First-principles data

crystal; symmetry; system; theory; remark; result; observed
tetragonal SnIn6Ca; P4/mmm; point defect Mg_In (site 1 of 2), 1 in 24; HSE06; -; ΔE_sub 0.00 eV; -
rhombohedral In6Cu7 (10-11) surface; R-3m; 4.4 Å film; PBEsol; -; density of states within about 0.2 eV of the Fermi energy 0.476 states/eV per atom; -
monoclinic Ga2Rh4La3 (010) surface; C2/m; 4.2 Å film; PBEsol; -; workfunction 3.33 eV; -
Nb2Ru6B; Fm-3m; Ti substituting for Nb, 1 in 8; r2SCAN+SOC; doubtful: the average over energy may be far from the value at the Fermi level itself, and can even change the other way; density of states within about 0.4 eV of the Fermi energy 0.708 states/eV per atom; -
Pt3Cu2; P4/m; -; rev-vdW-DF2; doubtful: it includes the strain energy of another functional's geometry; ΔH_f -0.09 eV/atom; -
famatinite Cu3SbS4; -; point defect Mn_Sb, 1 in 4; PBEsol; -; "density of states within about 0.4 eV of the Fermi energy 0.361 states/eV per atom; spin polarization near the Fermi level 14.38 %; net spin magnetic moment per cell 1.996 μ_B; maximum local spin moment 2.425 μ_B"; -
orthorhombic SrBa2O3; Fddd; point defect Cl_O (site 1 of 2), 1 in 12; r2SCAN; -; "unit-cell parameter a 7.731 Å; lattice constant b 10.98 Å; length of lattice vector c 23.33 Å; doped-site bond distance d_avg, averaged over the 6 nearest neighbours 2.982 Å; relative change in mean atomic volume 3.791 %"; -
tetragonal IrCo5Nb2; I4/mmm; -; PBEsol; -; cell volume per atom 12.2 A^3/atom; -
monoclinic Sn3Ge3Si2; Pm; point defect In_Sn (next to 3 Ge and 1 Sn), 1 in 12; r2SCAN; -; "unit-cell parameter a 7.327 Å; lattice constant b 4.190 Å; length of lattice vector c 7.303 Å; doped-site bond distance d_avg, averaged over the 4 nearest neighbours 2.649 Å; relative change in mean atomic volume -0.158 %"; -
orthorhombic Mo4W3Ta; Pmmm; neutral point defect V_Mo (next to 8 W), 32-atom cell; HISS; -; density of states within about 0.4 eV of the Fermi energy 0.371 states/eV per atom; -
monoclinic Mo2W2S5Se3; Cm; point defect In_Mo (next to 3 S and 3 Se), 1 in 4; B3LYP; doubtful; "calculated largest energy gap near the Fermi level 0.637 eV; calculated occupied-unoccupied gap 0.637 eV"; -
orthorhombic GaBAsSb; Pmm2; neutral point defect V_As, 32-atom cell; r2SCAN; doubtful: a label or description may not fit the structure that was computed; "mean outward displacement of first-shell atoms from the defect site -0.643 Å; maximum host-atom displacement Δr_max 2.472 Å"; -
inverse Heusler CoFe2Ge; -; point defect Zr_Co, 1 in 8; LDA; -; "density of states within about 0.4 eV of the Fermi energy 0.835 states/eV per atom; spin polarization near the Fermi level -27.04 %; maximum local spin moment 2.580 μ_B"; -
monoclinic InAuMgCa; C2/m; -; PET-OMAD-S (machine-learned potential); -; lowest zone-centre optic mode frequency (negative when imaginary) 57.53 cm-1; -
monoclinic Cd4Se2STe; Cm; -; r2SCAN; -; "hole conductivity effective mass (directional harmonic mean) 0.284 m_0; ΔH_mix relative to Cd4Se3Te (Cm) and Cd4S3Te (Cm) 3.507 meV/atom"; -
tetragonal NiPt2Y3 (110) surface; P4/mmm; 12.1 Å film; r2SCAN+rVV10; -; workfunction 3.35 eV; -
tetragonal Ta5Ba2O9; P4/mmm; neutral point defect V_Ba, 32-atom cell; r2SCAN; -; "mean outward displacement of first-shell atoms from the defect site 0.037 Å; maximum host-atom displacement Δr_max 0.130 Å"; -
Ti4Rh5Al; P4/mmm; -; HSE06; -; calculated electronic band gap 0.00 eV; -
tetragonal AlIr2TaSr (100) surface; I-4m2; 6.3 Å film; r2SCAN; -; workfunction 3.84 eV; -
tetragonal Pd2LuSi2; I4/mmm; neutral point defect Pd_i, 25-atom cell, from the pure elements; r2SCAN; -; ΔE_f 1.39 eV; -
rhombohedral Ni3Pt; R-3m; -; BEEF-vdW; -; net magnetic moment μ 0.58 μB/atom; Ni0.75Pt0.25 (alloy): saturation moment per atom 0.44 μB
hexagonal ZrHfCTe; P63mc; neutral point defect H_i, 32-atom cell, from the pure elements; r2SCAN; -; ΔE_f 0.91 eV; -
cubic RuCrTa2; Fm-3m; neutral point defect Ru_Ta, 32-atom cell, from the pure elements; HSE06; doubtful: it includes the strain energy of another functional's geometry; ΔE_f 2.07 eV; -
Ni3C; R-3c; F substituting for C, 1 in 8; PBEsol; -; ΔE_sub 0.84 eV; -